[HSE06 hybrid DFT] Fr3RbCu3Ag (Fmmm, orthorhombic): energy of mixing from Fr3RbAg4 and Fr3RbCu4 in the Pmmm structure = 1.421 meV/atom
[r2SCAN meta-GGA] Fr6Rb2Cu5Ag3 (Fmmm, orthorhombic): energy of mixing from Fr3RbAg4 and Fr3RbCu4 in the Pmmm structure = 1.409 meV/atom